First-principles data

With MACE-MPA-0 (machine-learned potential), we obtain for ordered Zn$_{0.5}$Cd$_{0.5}$Se$_{0.25}$Te$_{0.75}$ in C2 (on the lattice of Zn2Cd2STe3) (remark: without LO-TO splitting) a highest-frequency Γ mode without LO–TO splitting of 199 1/cm.

With HSE06, we obtain for CoNiCuSn2 in P3m1 (+2% biaxial strain in the (11-20) plane) (remark: without LO-TO splitting) a highest-frequency Γ mode without LO–TO splitting of 262 1/cm.

Calculations on Cu$_2$ZnSnO$_4$ in C2/m with r2SCAN (remark: without LO-TO splitting) yield a highest-frequency Γ mode without LO–TO splitting of 688 1/cm.

With AM05, we obtain for ZnHfN$_2$ in I$\bar{4}$2d (remark: without LO-TO splitting) a highest-frequency Γ mode without LO–TO splitting of 751 1/cm.

With PBEsol, we obtain for TaNb$_2$Cr$_2$Mo in Cmmm (+2.4% biaxial strain in the (010) plane, other dimensions held) (remark: without LO-TO splitting) a highest-frequency Γ mode without LO–TO splitting of 234 1/cm.

Calculations on MgSnTe$_2$ in R$\bar{3}$m (at 2 GPa) with r2SCAN (remark: without LO-TO splitting) yield a highest-frequency Γ mode without LO–TO splitting of 259 1/cm.

With PBEsol, we obtain for HfV$_5$ in P$\bar{3}$m1 (remark: without LO-TO splitting) a highest-frequency Γ mode without LO–TO splitting of 259 1/cm.

Calculations on InGa3As4 in Pmm2 with PET-OMAD-S (machine-learned potential) (remark: without LO-TO splitting) yield a highest-frequency Γ mode without LO–TO splitting of 255 1/cm.

Calculations on CaZn3O4 in R3m with PET-MAD-S 1.6 (machine-learned potential) (remark: without LO-TO splitting) yield a highest-frequency Γ mode without LO–TO splitting of 611 1/cm.

With PBEsol, we obtain for Zn$_2$SnS$_2$Se in P3m1 (remark: without LO-TO splitting) a highest-frequency Γ mode without LO–TO splitting of 356 1/cm.

With PET-OMat-S (machine-learned potential), we obtain for EuB$_2$ in I4/mmm (remark: not the ground state; without LO-TO splitting) a highest-frequency Γ mode without LO–TO splitting of 995 1/cm.

Calculations on CsRbSbF$_5$ in Amm2 (-0.8% biaxial strain in the (100) plane) with PBEsol (remark: without LO-TO splitting) yield a highest-frequency Γ mode without LO–TO splitting of 522 1/cm.